{"compound": "CsInTe2", "space_group": "C2/c", "system": "Zn on In's site", "method": "derived from HSE06, and from the study of a defect (r²SCAN+rVV10, against HSE06's band edges, with one trapped carrier's self-interaction removed)", "energy distance of the dopant acceptor level from the valence or conduction band edge, whichever is closer [eV]": 0.83}
{"compound": "λ-tantalum pentoxide", "space_group": "Pbam", "system": "Zr replacing Ta", "method": "derived from HSE06, and from the study of a defect (r²SCAN, against HSE06's band edges, with one trapped carrier's self-interaction removed)", "energy distance of the dopant acceptor level from the valence or conduction band edge, whichever is closer [eV]": 0.30}
{"compound": "Y3SbO6", "space_group": "I213", "system": "Ca on Y's site", "method": "derived from HSE06, and from the study of a defect (r²SCAN, against HSE06's band edges)", "energy distance of the dopant acceptor level from the valence or conduction band edge, whichever is closer [eV]": 1.52}
{"compound": "La₃VO₇", "space_group": "Pnma", "system": "Ca replacing La", "method": "derived from HSE06, and from the study of a defect (r²SCAN, against HSE06's band edges)", "energy distance of the dopant acceptor level from the valence or conduction band edge, whichever is closer [eV]": 1.04}
{"compound": "Mg6Pd5HfBr36", "space_group": "P321", "system": "Li on Mg's site", "method": "derived from HSE06, and from the study of a defect (r²SCAN+rVV10, against HSE06's band edges, with one trapped carrier's self-interaction removed)", "energy distance of the dopant acceptor level from the valence or conduction band edge, whichever is closer [eV]": 0.90}
{"compound": "BiAs₃O₆", "space_group": "R3̄m", "system": "Ge replacing As", "method": "derived from HSE06, and from the study of a defect (r²SCAN+rVV10, against HSE06's band edges)", "energy distance of the dopant acceptor level from the valence or conduction band edge, whichever is closer [eV]": 2.00}
{"compound": "Rb₁₂Zn₁₇SnS₂₄", "space_group": "C2", "system": "Li replacing Zn", "method": "derived from HSE06, and from the study of a defect (r²SCAN, against HSE06's band edges, with one trapped carrier's self-interaction removed)", "energy distance of the dopant acceptor level from the valence or conduction band edge, whichever is closer [eV]": 1.23}
{"compound": "Ba₃Ca₄H₁₂Cl₂", "space_group": "P6̄", "system": "Na replacing Ca", "method": "derived from HSE06, and from the study of a defect (r²SCAN, against HSE06's band edges)", "energy distance of the dopant acceptor level from the valence or conduction band edge, whichever is closer [eV]": 1.71}